Relaxed structures from a DFT study of interstitial Li at the perfect screw dislocation in GaP (F-43m)

They can include metastable forms and reference structures, such as a clean host or a free molecule. Learned potentials proposed many of the starting structures, and made any amorphous part.

The defect in the dipole's cell (Ga288LiP288, charge +3), relaxed in r2SCAN:
577
Lattice="20.4179 -18.8984 1.9269 19.8643 18.8984 -1.9277 0 0 15.4207" pbc="T T T"
Ga 28.946 9.841 -0.941
P 13.31 8.981 -0.717
P 26.703 9.104 -0.731
Ga 13.303 6.622 -0.645
Ga 15.533 9.783 -0.575
Ga 22.229 9.866 -0.552
Ga 24.449 13.036 -0.58
P 17.793 5.887 -0.486
P 24.478 5.948 -0.547
Ga 20.012 6.696 -0.47
P 20.006 9.058 -0.513
P 15.533 12.145 -0.541
P 22.223 12.229 -0.493
Ga 17.752 12.954 -0.458
Ga 17.818 3.529 -0.341
P 17.732 15.315 -0.313
Ga 19.943 16.135 -0.289
Ga 39.158 0.385 0.022
P 19.874 18.491 -0.028
Ga 5.565 0.46 0.094
P 24.707 -3.511 0.383
Ga 13.572 -2.842 0.371
Ga 28.901 0.499 0.373
P 5.476 2.807 0.373
Ga 34.597 3.476 0.409
Ga 26.93 -2.701 0.472
P 32.37 2.639 0.564
Ga 7.7 3.556 0.612
Ga 11.348 -6.051 0.743
P 11.39 -3.733 0.662
P 7.701 5.928 0.715
P 29.225 -6.678 0.816
Ga 30.083 6.688 0.863
P 30.082 9.049 0.939
Ga 9.932 6.67 1.032
P 9.939 9.036 0.952
P 9.087 -6.698 1.069
Ga 31.445 -5.912 1.154
P 31.425 -3.514 1.246
Ga 27.811 3.665 1.245
P 27.829 5.994 1.159
Ga 12.179 9.779 1.166
Ga 25.586 9.888 1.235
P 12.234 2.679 1.295
P 14.436 5.854 1.323
P 25.588 12.254 1.304
Ga 6.767 -2.661 1.446
Ga 16.66 6.654 1.421
Ga 23.358 6.73 1.391
P 16.655 9.016 1.369
P 23.357 9.092 1.36
Ga 18.878 9.822 1.416
Ga 14.407 12.928 1.372
P 4.554 -3.496 1.516
Ga 33.672 -2.812 1.522
P 10.3 -0.551 1.503
P 25.616 2.798 1.517
Ga 14.448 3.492 1.47
P 21.138 5.92 1.464
P 18.869 12.184 1.465
Ga 21.089 12.993 1.458
P 18.945 2.741 1.62
Ga 21.156 3.56 1.606
P 21.059 15.353 1.614
P 33.533 -0.459 1.832
Ga 12.436 0.354 1.847
Ga 25.586 0.431 1.821
P 23.411 -0.381 1.91
Ga 2.199 0.421 1.923
Ga 19.02 0.387 1.902
Ga 35.781 0.359 1.929
P 16.818 -0.434 1.951
P 6.686 -0.322 2.004
P 19.228 -16.157 2.205
Ga 21.442 -15.338 2.219
P 21.336 -3.546 2.207
Ga 16.881 -2.793 2.195
Ga 23.547 -2.731 2.248
P 14.67 -3.604 2.317
P 35.733 2.706 2.292
Ga 4.362 3.586 2.312
P 21.418 -12.976 2.357
Ga 16.941 -12.249 2.398
Ga 23.64 -12.173 2.429
Ga 19.158 -9.08 2.405
P 19.148 -6.715 2.356
Ga 14.681 -5.964 2.448
Ga 21.368 -5.909 2.362
P 14.713 -13.055 2.491
P 16.933 -9.885 2.451
P 23.638 -9.807 2.459
P 25.867 -6.638 2.515
P 28.129 -3.483 2.529
Ga 10.195 -2.798 2.499
Ga 25.863 -9.004 2.588
P 8.824 2.887 2.625
Ga 31.231 3.505 2.623
Ga 12.459 -9.108 2.653
P 12.459 -6.752 2.668
Ga 28.107 -5.865 2.689
P 31.224 5.871 2.722
Ga 8.742 0.566 2.895
Ga 28.95 9.857 2.916
Ga 28.869 0.586 2.968
P 11.077 5.87 3.023
P 32.602 -6.761 3.076
Ga 7.963 -5.859 3.056
P 28.969 2.902 3.127
Ga 11.075 3.498 3.123
Ga 26.708 6.741 3.137
P 13.299 9.014 3.141
P 26.711 9.101 3.133
P 7.985 -3.482 3.218
Ga 30.343 -2.816 3.245
Ga 13.305 6.647 3.212
P 24.483 5.952 3.31
P 20.004 9.05 3.341
Ga 15.528 9.795 3.28
Ga 22.227 9.859 3.303
P 15.522 12.158 3.314
Ga 24.447 13.027 3.27
P 34.815 -3.609 3.429
Ga 24.494 3.595 3.437
P 17.786 5.876 3.369
Ga 20.007 6.689 3.384
P 22.222 12.221 3.36
Ga 17.744 12.962 3.398
Ga 3.407 -2.724 3.499
P 15.586 2.701 3.454
P 22.285 2.778 3.548
Ga 17.805 3.514 3.515
P 17.717 15.324 3.545
Ga 37.028 -2.794 3.553
Ga 19.93 16.141 3.571
P 26.81 -0.332 3.746
P 3.266 -0.377 3.835
P 20.148 -0.406 3.847
P 36.968 -0.436 3.798
Ga 15.624 0.355 3.822
Ga 22.336 0.423 3.818
Ga 39.172 0.386 3.845
P 19.848 18.497 3.841
P 13.38 -0.458 3.919
Ga 5.446 0.429 3.915
Ga 32.601 0.363 3.901
P 22.566 -16.122 4.126
P 18.008 -3.58 4.133
Ga 20.218 -2.763 4.108
Ga 18.092 -15.38 4.16
P 24.696 -3.499 4.232
Ga 13.521 -2.809 4.225
P 5.487 2.8 4.23
P 18.069 -13.018 4.307
Ga 20.292 -12.208 4.292
P 20.285 -9.843 4.334
P 22.502 -6.672 4.312
Ga 18.029 -5.942 4.278
Ga 26.91 -2.677 4.305
P 30.468 -0.564 4.252
Ga 34.604 3.499 4.28
P 24.761 -12.952 4.362
Ga 15.815 -9.109 4.395
Ga 22.51 -9.039 4.371
P 15.811 -6.747 4.36
Ga 24.727 -5.868 4.401
P 32.385 2.683 4.449
Ga 13.596 -12.264 4.462
Ga 26.985 -12.167 4.532
P 13.592 -9.908 4.533
P 26.985 -9.807 4.537
P 11.275 -3.508 4.498
Ga 7.689 3.674 4.508
Ga 11.299 -5.902 4.591
P 7.684 6.005 4.583
P 29.231 -6.701 4.673
Ga 30.078 6.679 4.712
Ga 29.221 -9.064 4.756
P 9.941 9.047 4.809
P 30.08 9.042 4.788
P 9.079 -6.673 4.93
Ga 9.936 6.683 4.886
Ga 31.493 -6.062 5.002
P 27.841 5.941 5.03
P 31.539 -3.741 5.081
Ga 27.83 3.579 5.135
Ga 12.179 9.785 5.054
Ga 25.578 9.889 5.087
P 12.222 2.63 5.179
P 14.43 5.838 5.175
Ga 23.355 6.726 5.245
P 16.654 9.012 5.219
P 23.353 9.087 5.216
P 25.574 12.248 5.162
Ga 14.406 12.925 5.243
Ga 6.785 -2.698 5.274
Ga 14.44 3.468 5.334
P 21.135 5.92 5.318
Ga 16.654 6.648 5.275
Ga 18.878 9.821 5.268
P 18.873 12.185 5.315
Ga 21.095 12.997 5.309
P 4.561 -3.511 5.364
Ga 33.722 -2.847 5.376
P 25.613 2.811 5.373
Ga 8.714 0.524 5.514
P 18.945 2.741 5.471
Ga 21.156 3.561 5.456
P 21.07 15.36 5.461
Ga 25.684 0.466 5.649
P 33.788 -0.488 5.702
P 16.819 -0.441 5.746
Ga 19.013 0.385 5.726
P 6.576 -0.372 5.79
P 23.479 -0.367 5.762
Ga 2.191 0.421 5.81
Ga 35.94 0.363 5.788
Ga 12.346 0.318 5.916
Ga 16.874 -2.796 6.035
P 19.228 -16.158 6.055
Ga 21.441 -15.343 6.069
P 14.664 -3.611 6.141
P 21.346 -3.538 6.069
Ga 23.559 -2.719 6.109
P 35.76 2.704 6.143
P 21.42 -12.981 6.21
P 19.153 -6.709 6.216
Ga 21.374 -5.903 6.22
Ga 4.359 3.585 6.152
Ga 16.945 -12.239 6.257
Ga 23.642 -12.177 6.284
P 16.937 -9.876 6.311
P 23.634 -9.814 6.312
Ga 19.161 -9.073 6.263
Ga 14.679 -5.971 6.288
P 14.72 -13.039 6.357
Ga 25.862 -9.026 6.438
P 25.855 -6.661 6.364
P 28.089 -3.518 6.354
P 8.819 2.763 6.414
Ga 12.455 -9.111 6.475
P 12.451 -6.751 6.464
Ga 28.086 -5.886 6.533
P 30.451 -0.586 6.537
Ga 31.197 3.511 6.499
Ga 10.194 -2.893 6.566
P 31.209 5.876 6.581
Ga 28.945 9.841 6.769
Ga 7.943 -5.873 6.923
Ga 30.338 -2.913 6.888
P 10.286 -0.569 6.908
P 11.064 5.864 6.873
P 32.597 -6.755 6.99
P 28.966 2.787 7.037
Ga 11.036 3.498 6.953
Ga 26.7 6.751 6.971
P 13.31 8.981 6.994
P 26.704 9.102 6.979
P 7.945 -3.51 7.104
Ga 13.303 6.622 7.065
Ga 15.533 9.783 7.136
Ga 24.449 13.036 7.129
P 17.793 5.887 7.224
P 24.481 5.949 7.164
Ga 20.013 6.696 7.239
P 20.006 9.058 7.197
Ga 22.23 9.865 7.158
P 15.533 12.145 7.169
P 22.223 12.229 7.217
P 34.809 -3.614 7.318
Ga 3.42 -2.716 7.347
P 15.611 2.708 7.315
Ga 24.49 3.591 7.302
Ga 17.752 12.954 7.252
Ga 37.021 -2.797 7.424
P 22.279 2.778 7.402
Ga 17.819 3.529 7.369
P 17.732 15.315 7.398
Ga 19.943 16.135 7.421
Ga 32.51 0.323 7.542
P 3.348 -0.365 7.694
P 20.125 -0.401 7.694
P 26.708 -0.378 7.66
P 36.963 -0.443 7.714
Ga 15.785 0.365 7.67
Ga 22.331 0.421 7.651
Ga 39.158 0.385 7.733
P 19.874 18.491 7.683
P 13.636 -0.485 7.755
Ga 5.565 0.46 7.804
Ga 28.836 0.537 7.825
P 22.56 -16.12 7.984
Ga 18.105 -15.37 8.016
P 17.993 -3.573 7.986
Ga 20.206 -2.759 7.959
Ga 20.297 -12.206 8.145
Ga 18.021 -5.937 8.133
P 24.703 -3.515 8.091
Ga 13.572 -2.842 8.081
P 5.476 2.807 8.083
Ga 34.593 3.472 8.119
P 18.077 -13.013 8.161
P 24.763 -12.95 8.22
P 20.288 -9.844 8.189
Ga 22.511 -9.041 8.227
P 15.798 -6.738 8.217
P 22.503 -6.677 8.168
Ga 26.926 -2.71 8.18
Ga 13.583 -12.249 8.32
Ga 15.806 -9.103 8.251
Ga 24.727 -5.878 8.255
P 32.368 2.632 8.273
Ga 7.7 3.556 8.322
Ga 26.982 -12.148 8.417
P 13.574 -9.882 8.388
P 26.987 -9.791 8.405
P 11.391 -3.732 8.372
P 7.701 5.928 8.425
P 29.224 -6.678 8.525
Ga 11.349 -6.051 8.453
Ga 29.228 -9.05 8.615
Ga 30.083 6.692 8.572
P 30.083 9.053 8.65
Ga 9.932 6.669 8.742
P 9.939 9.036 8.662
P 9.087 -6.697 8.78
Ga 31.445 -5.915 8.864
P 27.829 6.005 8.875
Ga 12.179 9.779 8.877
Ga 25.587 9.89 8.943
P 31.425 -3.517 8.952
P 12.234 2.679 9.005
Ga 27.829 3.677 8.957
P 14.436 5.855 9.034
P 25.589 12.256 9.014
Ga 16.66 6.654 9.131
Ga 23.359 6.732 9.099
P 16.655 9.016 9.079
P 23.357 9.093 9.07
Ga 18.878 9.822 9.126
Ga 14.406 12.928 9.083
P 4.554 -3.497 9.226
Ga 33.671 -2.812 9.234
Ga 6.767 -2.661 9.156
P 10.3 -0.551 9.213
P 25.626 2.812 9.228
Ga 14.447 3.493 9.181
P 21.138 5.921 9.174
P 18.87 12.184 9.175
Ga 21.09 12.993 9.168
P 18.946 2.742 9.33
Ga 21.157 3.56 9.313
P 21.059 15.353 9.324
P 33.529 -0.46 9.54
Ga 25.593 0.452 9.535
P 23.421 -0.377 9.627
Ga 2.199 0.421 9.634
Ga 12.436 0.354 9.557
Ga 19.021 0.387 9.61
Ga 35.778 0.358 9.638
P 16.819 -0.433 9.66
P 6.686 -0.322 9.714
P 19.228 -16.157 9.915
Ga 21.441 -15.338 9.929
P 21.338 -3.544 9.917
Ga 16.882 -2.792 9.905
P 14.671 -3.603 10.028
Ga 23.551 -2.729 9.958
P 35.733 2.705 10.002
Ga 4.362 3.586 10.022
P 21.418 -12.977 10.067
Ga 16.939 -12.25 10.108
Ga 23.64 -12.174 10.139
Ga 19.158 -9.079 10.115
P 19.148 -6.714 10.066
Ga 21.369 -5.908 10.072
P 14.712 -13.058 10.2
P 16.933 -9.885 10.161
P 23.638 -9.808 10.169
P 25.865 -6.641 10.225
Ga 14.682 -5.964 10.158
P 28.122 -3.487 10.24
Ga 10.195 -2.798 10.209
Ga 25.863 -9.005 10.298
P 8.824 2.888 10.335
Ga 31.225 3.499 10.332
Ga 12.46 -9.106 10.363
P 12.46 -6.751 10.378
Ga 28.105 -5.869 10.399
Ga 28.932 0.534 10.416
P 31.222 5.867 10.429
Ga 8.742 0.566 10.605
Ga 28.951 9.86 10.625
P 11.077 5.87 10.733
P 32.602 -6.761 10.787
Ga 7.963 -5.859 10.766
P 28.966 2.862 10.839
Ga 11.075 3.498 10.834
Ga 26.703 6.752 10.841
P 26.71 9.109 10.845
P 7.985 -3.482 10.928
Ga 30.336 -2.83 10.946
Ga 13.305 6.647 10.923
P 13.299 9.014 10.852
P 24.482 5.956 11.022
Ga 15.528 9.795 10.991
Ga 22.227 9.859 11.013
P 15.522 12.158 11.024
Ga 24.447 13.028 10.98
P 34.815 -3.609 11.14
Ga 24.493 3.599 11.142
P 17.786 5.876 11.079
Ga 20.007 6.689 11.093
P 20.003 9.051 11.051
P 22.222 12.221 11.07
Ga 17.745 12.962 11.109
Ga 3.407 -2.724 11.209
P 15.585 2.701 11.164
Ga 17.805 3.515 11.225
Ga 37.028 -2.795 11.263
P 22.285 2.781 11.259
P 17.718 15.324 11.255
Ga 19.931 16.141 11.281
P 3.266 -0.377 11.545
P 36.966 -0.436 11.508
P 26.844 -0.328 11.462
Ga 15.624 0.355 11.531
Ga 22.33 0.426 11.522
P 13.379 -0.457 11.629
P 20.146 -0.406 11.557
Ga 5.446 0.429 11.625
Ga 32.604 0.366 11.612
Ga 39.171 0.386 11.556
P 19.848 18.497 11.55
P 22.566 -16.122 11.836
P 18.008 -3.58 11.844
Ga 20.218 -2.764 11.818
Ga 18.092 -15.381 11.87
P 24.697 -3.5 11.944
Ga 13.521 -2.808 11.935
P 30.464 -0.565 11.932
P 5.487 2.8 11.94
P 18.069 -13.018 12.017
Ga 20.292 -12.208 12.002
P 20.285 -9.843 12.044
P 22.502 -6.672 12.023
Ga 18.029 -5.943 11.989
Ga 26.911 -2.681 12.022
Ga 34.607 3.5 11.99
P 24.761 -12.952 12.072
Ga 15.815 -9.11 12.105
Ga 22.51 -9.039 12.082
P 15.811 -6.748 12.071
Ga 24.728 -5.869 12.111
Ga 13.595 -12.267 12.171
Ga 26.985 -12.167 12.243
P 13.592 -9.91 12.242
P 26.985 -9.808 12.247
P 11.276 -3.507 12.208
P 32.387 2.685 12.158
Ga 7.689 3.674 12.218
Ga 11.299 -5.902 12.301
P 7.684 6.005 12.294
P 29.231 -6.702 12.383
Ga 30.089 6.683 12.419
Ga 29.222 -9.065 12.467
P 9.942 9.047 12.52
P 30.081 9.045 12.498
P 9.079 -6.671 12.641
Ga 9.936 6.683 12.597
Ga 31.492 -6.06 12.712
P 27.844 5.963 12.738
P 31.536 -3.738 12.79
Ga 27.823 3.622 12.841
Ga 12.179 9.786 12.764
Ga 25.576 9.892 12.798
P 12.222 2.63 12.89
P 14.43 5.837 12.886
P 16.654 9.012 12.929
P 23.352 9.089 12.927
P 25.573 12.25 12.873
Ga 6.786 -2.697 12.985
Ga 14.44 3.468 13.044
P 21.134 5.921 13.029
Ga 16.654 6.648 12.985
Ga 23.353 6.728 12.956
Ga 18.878 9.821 12.979
P 18.873 12.185 13.025
Ga 14.406 12.925 12.953
Ga 21.095 12.997 13.02
P 4.561 -3.511 13.074
Ga 33.721 -2.846 13.086
Li 28.507 0.809 13.102
P 25.611 2.813 13.084
Ga 8.714 0.525 13.224
P 18.943 2.741 13.181
Ga 21.153 3.562 13.165
P 21.07 15.36 13.171
P 33.785 -0.487 13.414
Ga 19.009 0.386 13.435
Ga 25.64 0.457 13.365
P 6.577 -0.371 13.5
P 16.817 -0.441 13.456
P 23.458 -0.377 13.474
Ga 2.191 0.421 13.52
Ga 35.939 0.363 13.498
Ga 12.346 0.318 13.626
Ga 16.874 -2.796 13.745
P 19.228 -16.158 13.765
Ga 21.441 -15.343 13.779
P 21.344 -3.54 13.78
Ga 23.559 -2.73 13.822
P 21.42 -12.981 13.921
P 19.152 -6.71 13.926
Ga 21.373 -5.905 13.931
P 14.664 -3.611 13.851
P 35.761 2.704 13.853
Ga 4.359 3.586 13.862
Ga 16.946 -12.239 13.967
Ga 23.642 -12.177 13.994
P 16.937 -9.877 14.022
P 23.634 -9.814 14.023
Ga 19.161 -9.074 13.973
Ga 14.679 -5.971 13.998
P 14.72 -13.039 14.067
Ga 25.862 -9.027 14.148
P 25.855 -6.661 14.075
P 28.088 -3.521 14.067
P 8.819 2.763 14.124
Ga 12.457 -9.11 14.184
P 12.451 -6.751 14.174
Ga 28.086 -5.889 14.244
Ga 31.201 3.511 14.205
Ga 10.194 -2.893 14.277
P 30.451 -0.581 14.278
P 31.21 5.875 14.291
Ga 7.943 -5.872 14.634
Ga 30.337 -2.916 14.599
P 10.286 -0.569 14.619
P 11.064 5.864 14.583
P 32.596 -6.753 14.7
P 28.973 2.756 14.745
Ga 11.036 3.498 14.663
Ga 26.695 6.754 14.687
P 7.945 -3.509 14.814
P 34.81 -3.613 15.027
P 15.611 2.707 15.025
Ga 24.485 3.591 15.018
Ga 37.021 -2.797 15.134
Ga 3.42 -2.716 15.058
P 22.275 2.778 15.111
Ga 32.522 0.334 15.261
P 3.348 -0.365 15.404
P 20.117 -0.403 15.402
P 26.742 -0.361 15.366
P 36.964 -0.442 15.424
Ga 15.785 0.365 15.381
Ga 22.319 0.423 15.367
P 13.636 -0.486 15.466
P 22.56 -16.12 15.694
Ga 18.107 -15.37 15.726
P 17.991 -3.574 15.696
Ga 20.204 -2.76 15.67
Ga 18.02 -5.938 15.844
P 18.077 -13.012 15.871
P 24.763 -12.95 15.931
Ga 20.298 -12.206 15.856
P 20.288 -9.843 15.899
Ga 22.512 -9.04 15.938
P 15.797 -6.739 15.927
P 22.504 -6.676 15.879
Ga 13.584 -12.25 16.03
Ga 15.806 -9.103 15.962
Ga 24.73 -5.876 15.967
Ga 26.982 -12.148 16.128
P 13.573 -9.883 16.098
P 26.987 -9.79 16.116
Ga 29.228 -9.05 16.326
